Computed values

Formula; Case; Functional; Remark; Result
Hf-doped InGaZnO4 (R3m, 4% of In sites, 4.9×10²⁰ cm⁻³); Ga and Zn in separate layers, periodic neutral dopants, undoped r2SCAN lattice, site symmetry 3m, no SOC; LAK on r2SCAN geometries; "not checked against measurements; another form is close in energy, and other methods may prefer it"; "EF − EC (rigid-band approximation, undoped host at the same electron concentration) 0.762 eV; DOS(EF) of the pristine host under equivalent rigid-band electron doping 1.2e+21 per eV per cm³"
BAs (F-43m) with Ge on 1.56% of the B sites (5.7×10²⁰ cm⁻³); periodic array of neutral dopants, at the undoped r2SCAN lattice, no spin-orbit coupling; TASK on r2SCAN geometries; not checked against measurements; electron Fermi energy (EF − Ec) with the donors replaced by host atoms and their electrons compensated by jellium 0.205 eV